1. TiN/o-Hf0.5Zr0.5O2/TiN stack in short circuit ((001)-oriented Pca2_1 film, Ti-terminated (111) electrodes), 8 cation planes thick, ordered alloy, rock-salt TiN strained to fit the film, abrupt single-domain model, polarization counted from cubic fluorite, with 1/2 O added for each outermost cation at its top interface: r²SCAN+rVV10 (remark: not checked against measurements; electrons in the film probably pin an interface's barrier) difference between the polarities in the two interfaces' mean electron barrier (polarized up minus down) 0.10 eV
2. a shorted capacitor of polar (Pca21) Hf0.5Zr0.5O2 (001) between Mo(110) electrodes, 8 cation planes thick, ordered alloy, bcc Mo strained to fit the film, single domain, polarization counted from cubic fluorite, with Ge in place of all the outermost cations at its top interface: LDA on r²SCAN+rVV10 geometries (remark: not checked against measurements; an interface reacted) difference between the polarities in the two interfaces' mean electron barrier (polarized up minus down) -0.72 eV, energy difference between the polarities (polarized up minus down) -0.30 J/m²